Compound, Symmetry, Case, Functional, Ionization energy [eV]
BiNO4, Aem2, "two-dimensional (2D) nanosheet, 2 layers", HSE06+D3, 9.34
HgBiAs, R3m, "(11-20) surface, 10.0 Å film", SG4, 4.07
YAgSe2, P-3m1, "(10-10) surface plane, 13.9 Å film", optB86b-vdW, 5.32
TaPt2Se3Te3, Cm, "(010) surface, 7.7 Å film", DFT (r2SCAN), 5.20